Calculated properties

Crystal, Symmetry, Case, Functional, Remark, Result
ordered Li3Sb0.5As0.5, "P4/mmm, tetragonal", -, HSE06 hybrid DFT, -, calculated band gap 1.37 eV
strontium tin telluride SrSnTe2, "Cm, monoclinic", -, DFT (PBEsol), doubtful, mean electronic relative permittivity 20.61; long-wavelength refractive index (mean over directions) 4.540
lead manganese iodide PbMn2I6, "C2/m, monoclinic", -, rVV10, doubtful, hole mass (harmonic mean over directions) 1.365 m_e
hafnium nickel silicide HfNiSi4, "R-3m, rhombohedral", -, DFT (PBEsol), -, bulk modulus 143 GPa
magnesium gallium oxide Mg3Ga2O6, "R3m, rhombohedral", "-2.4% (0001) biaxial strain, out-of-plane dimension fixed", MACE-MPA-0 (machine-learned potential), -, "energy relative to the unstrained cell 15.29 meV/atom; mean in-plane stress, positive in tension -9.382 GPa"
niobium carbide Nb2C, "P-3m1, trigonal", ε_biax = +1.6% in the (10-10) plane, SevenNet-0 (machine-learned potential), -, lowest optical phonon at the zone centre (negative if imaginary) 165.2 cm⁻¹
ordered SiTe1.5S0.5, "C2, monoclinic", -, PET-OMAD-S (machine-learned potential), doubtful: it relaxed to a cell whose proportions differ from the given one's by over 8%, bulk modulus 16 GPa
intermetallic Mn3Ga, "Fm-3m, cubic", -, DFT (PBEsol), not the ground state, energy of formation -0.01 eV per atom
Zr6Ga2P, P-62m, -, HSE06 hybrid DFT, -, calculated band gap 0.00 eV
intermetallic LaCu2Ga, "R-3m, rhombohedral", -, HSE06 hybrid DFT, -, bulk modulus 73 GPa
cesium lithium aluminum chloride Cs2LiAlCl6, "Fm-3m, cubic", "+2.25% (111) biaxial strain, out-of-plane dimension fixed", HSE06 hybrid DFT, -, lowest optical phonon at the zone centre (negative if imaginary) -106.4 cm⁻¹
magnesium beryllium zinc selenide MgBeZn2Se4, "R3m, rhombohedral", in the unit cell of MgBeZn2S4, r²SCAN0, -, calculated smallest direct gap 4.632 eV